DFT results

ordered PtGe0.5Sn0.5 (100) in Pmmn, orthorhombic (7.9 Å thick) was studied in r²SCAN+SOC (remark: doubtful), where its DOS within ~0.2 eV of E_F equals 0.469 states/eV per atom. Within OFR2, the (110) surface of M-YTaO4 in C2/c (9.5 Å film) is found to have an ionization potential (IP) of 5.13 eV. V5Ru6Zn in Cmmm, orthorhombic was studied in PET-MAD-S 1.6 (machine-learned potential) (remark: without LO-TO splitting), where its highest-frequency Γ mode without LO–TO splitting equals 295 cm^-1. Within LDA, a neutral missing Sb atom (v_Sb) (site 1 of 2) in ordered InAs0.2Sb0.8 in Cm, monoclinic (30-atom supercell, referenced to the pure elements) (remark: doubtful: it includes the strain energy of another functional's geometry) is found to have a formation enthalpy of 2.69 eV. PbGe2F6 in C2/m, monoclinic was studied in r2SCAN, where its length of lattice vector a equals 9.977 angstrom, its b-axis lattice constant equals 6.806 angstrom and its c lattice constant equals 4.558 angstrom. Within HSE06, a Ta substitutional (Ta_Ge) (site 2 of 2) in Ge in P4_32_12, tetragonal (2.08% Ta doping) is found to have a calculated maximum gap around the Fermi energy of 0.437 eV and a calculated occupied-unoccupied gap of 0.000 eV. Sc4SiGeO10 in I-4m2 was studied in PBEsol, where its formation energy per atom equals -3.11 eV/atom. Within HISS, a neutral missing O atom (v_O) in Rb2Zn2OS2 in C2/m, monoclinic (supercell size: 28 atoms) is found to have a calculated maximum gap around the Fermi energy of 3.273 eV and a calculated occupied-unoccupied gap of 3.273 eV. Within r2SCAN, a neutral P interstitial in BaRu2AsP in I4mm (25-atom cell) is found to have a DOS within ~0.4 eV of E_F of 0.332 states/eV per atom. A Hf substitutional on Zr (Hf_Zr) in Zr2S in P6_3/mmc, hexagonal (1 in every 16 substituted) was studied in PBEsol, where its DOS within ~0.4 eV of E_F equals 0.591 states/eV per atom. ScPd7Ge2 (100) in I4/mmm, tetragonal (6.0 Å thick) was studied in PBEsol, where its DOS within ~0.2 eV of E_F equals 0.421 states/eV per atom. Ti2TaNi2Al5 in P4/mbm, tetragonal was studied in EAM (force field) (remark: doubtful: it relaxed to a cell whose proportions differ from the given one's by over 8%; without LO-TO splitting), where its highest-frequency Γ mode without LO–TO splitting equals 332 cm^-1.